compound  symmetry  case  method  result
Ir3Mo  P63/mmc, hexagonal  Pd(Ir) defect, 1-in-18 replacement  r²SCAN  electronic density of states near the Fermi level (within about 0.4 eV) 0.640 states/eV per atom
Nb3Au2  I4/mmm  Bi substituting for Nb (next to 5 Au and 9 Nb), 1 in 15  MACE-MPA-0 (machine-learned potential)  substitution energy 1.32 eV